Calculated properties

We ran r²SCAN+rVV10 on a single ruthenium adatom at the Mn-substituted A step (square microfacet) of Ru(0001), Mn in every third edge site (remark: this method missed its lab check on metal adatoms; the program warned about an electronic state; the added element's arrangement is assumed) and found that its E_ads at the step foot (vs. free atom, negative = bound) is -6.370 eV.
We ran DFT (PBEsol) on a single Ru adatom at a triangular-microfacet step edge (B step) on the (111) face of Pd (remark: the same calculation in r2SCAN+rVV10 missed its lab check on metal adatoms; the adatom is metastable, as it's lower once it enters or rearranges the surface; the program warned about an electronic state) and found that its E_ads at the step foot (vs. free atom, negative = bound) is -5.867 eV.
We ran RPBE on an isolated Rh adatom at the A step of stepped Au(111) (square microfacet) (remark: the same calculation in r2SCAN+rVV10 missed its lab check on metal adatoms; the adatom is metastable, as it's lower once it enters or rearranges the surface) and found that its E_ads at the step foot (vs. free atom, negative = bound) is -3.496 eV.
We ran r²SCAN+rVV10 on a stepped Cu(100) surface with a single Pd adatom at a close-packed step (remark: this method missed its lab check on metal adatoms) and found that its E_ads at the step foot (vs. free atom, negative = bound) is -4.473 eV.
When a single Cu adatom at a triangular-microfacet step edge (B step) on the (111) face of Ag is calculated with r²SCAN+rVV10 (remark: this method missed its lab check on metal adatoms), the E_ads at the step foot (vs. free atom, negative = bound) is -3.397 eV.
We ran RPBE on a single Zr adatom at a close-packed step of Al(100) (remark: the same calculation in r2SCAN+rVV10 missed its lab check on metal adatoms; the adatom is metastable, as it's lower once it enters or rearranges the surface) and found that its E_ads at the step foot (vs. free atom, negative = bound) is -4.891 eV.
When a single Fe adatom at a triangular-microfacet step edge (B step) on the (0001) face of Ti is calculated with r²SCAN+rVV10 (remark: this method missed its lab check on metal adatoms; the adatom is metastable, as it's lower once it enters or rearranges the surface; functionals disagree on its spin), the E_ads at the step foot (vs. free atom, negative = bound) is -4.574 eV.
When an isolated Cu adatom at the A step of stepped Zn(0001) (square microfacet) is calculated with RPBE (remark: the same calculation in r2SCAN+rVV10 missed its lab check on metal adatoms; the adatom is metastable, as it's lower once it enters or rearranges the surface), the E_ads at the step foot (vs. free atom, negative = bound) is -2.656 eV.